DFT results

Task: estimate the PBEsol result for triclinic Ta2Mo9 [#2] (remark: doubtful: it relaxed to a cell whose proportions differ from the given one's by over 8%).
Answer: K0 268 GPa

Q: What does PBEsol give for Hf4InC2As [P-6m2]?
A: The K0 is 154 GPa.

Task: estimate the r2SCAN result for Cu4SiGeTe6 [Cm].
Answer: K0 57 GPa

Q: What does HSE06 give for trigonal Ba2Ag6In [#164]?
A: The K0 is 42 GPa.